Simulation summary

formula, space group, system, functional, remark, result
ZrWC2, P-6m2, -, PET-OMAD-S (machine-learned potential), -, volume 11.6 Å³/atom
(010) orthorhombic distrontium silicide surface, -, d_slab = 10.3 Å, PBE, -, mean nearest-neighbour (NN) spacing 3.115 Å; film thickness (nucleus to nucleus) 8.501 Å; shortest interatomic distance 3.058 Å
GaAlP2, P-4m2, "Ge substituting for Al, 1 in 8", PBE, -, lattice parameter a 3.896 Å; c-axis length 5.520 Å; average distance from the dopant site to its 4 nearest neighbors 2.422 Å; relative variation of the volume per atom 0.308 %
HfZrTi2N4, I-4m2, "neutral N vacancy (next to 2 Hf, 3 Ti and 1 Zr), supercell of 32 atoms", PBEsol, -, density of states N(E) averaged over approximately EF ± 0.4 eV 0.416 states/eV per atom
Bi3Y2LuO9, P31m, -, PBE, -, density 8.485 g/cm^3; mean nearest-neighbour (NN) spacing 2.306 Å; lattice parameter a 6.488 Å; c-axis length 6.033 Å; avg. distance from Y to its 7 NNs 2.397 Å; avg. distance from Lu to its 7 NNs 2.346 Å
1T-stannic selenide, -, "neutral Sn-on-Se antisite, 27-atom cell, Se-rich growth conditions", PBE+D3(BJ), -, E_form 2.53 eV
vanadium(IV) oxide, -, "slab cut parallel to the (100) plane, around 9 angstroms thick, outermost oxygen swapped out for sulfur", PBEsol, -, E_vac − EF 5.79 eV
TiPdSi2, Pmn21, -, MACE-MPA-0 (machine-learned potential), -, volume 14.2 Å³/atom
IrPd3, P-3m1, "(10-10) surface, 4.7 Å film", PBEsol, doubtful: it includes the strain energy of another functional's geometry, specific surface energy 1.84 J m⁻²
SnGeS2Se2, P2/m, "ultrathin sheet, 3-layer stack", PBE+D3(BJ), -, energy of cleavage 0.38 J m⁻²
CdZnO2, Pmn21, "Cu-on-Zn substitution, 1 out of 8", PBEsol, -, lattice parameter a 3.410 Å; lattice parameter b 6.026 Å; c-axis length 5.303 Å; average distance from the dopant site to its 4 nearest neighbors 1.970 Å; relative variation of the volume per atom -0.301 %
(110) B2 CoFe surface, Pm-3m, d_slab = 8.0 Å, r2SCAN, doubtful: it includes the strain energy of another functional's geometry, specific surface energy 2.65 J m⁻²
Pd, Fm-3m, -, LAK, doubtful, density of states N(E) averaged over approximately EF ± 0.4 eV 1.627 states/eV per atom
Na5InS4, P21/m, -, PBE, doubtful: it includes the strain energy of another functional's geometry, E_form -1.04 eV per atom
SnTe2, Pa-3, -, PET-OMAD-S (machine-learned potential), -, volume 34.8 Å³/atom
orthorhombic PtSi, Pnma, "(010) surface, 9.0 Å film", PBEsol, -, density of states N(E) averaged over approximately EF ± 0.4 eV 0.359 states/eV per atom
InGaAlN3, P21, "(001) surface, 9.8 Å film", LDA, -, mean nearest-neighbour (NN) spacing 1.887 Å; film thickness (nucleus to nucleus) 8.370 Å; shortest interatomic distance 1.777 Å
ε-molybdic oxide, -, "ultrathin sheet, number of layers: 1", GLLB-SC, -, harmonic mean of the directional hole effective masses 1.385 mₑ
Ga6P3Sb2As, C2, "(100) surface, 18.4 Å film", PBE, -, specific surface energy 0.49 J m⁻²
(001) lanthanum lutetium oxide surface, P21/m, d_slab = 13.3 Å, PBE0@PBE, -, IP 5.67 eV
Zr2TaCo2Si3, Cmc21, "neutral Si vacancy (site 3 of 3), supercell of 48 atoms", PBEsol, -, density of states N(E) averaged over approximately EF ± 0.4 eV 0.703 states/eV per atom
SrPbHfTiO6, I-4, -, SevenNet-l3i5 (machine-learned potential), doubtful: the cell and its end members may not have kept one structure, ΔH_mix relative to Sr2HfTiO6 (I4/m) and Pb2HfTiO6 (I4/m) -0.546 meV atom⁻¹
W2SSe3, C2/m, "ultrathin sheet, 2-layer stack", LDA, -, conduction band minimum below the vacuum level 4.15 eV
(010) YCoC2 surface, Amm2, d_slab = 9.0 Å, r2SCAN, doubtful: it includes the strain energy of another functional's geometry, specific surface energy 2.48 J m⁻²